formula; space group; theory; largest atomic moment [μB]; magnetisation [T]; size of the spin polarisation at Fermi level [%]; lead of parallel spins over the best other order [meV per magnetic atom]
barium cobalt phosphide BaCo₂P₄; #139; r2SCAN; 0.66; 0.00; 0.0; -4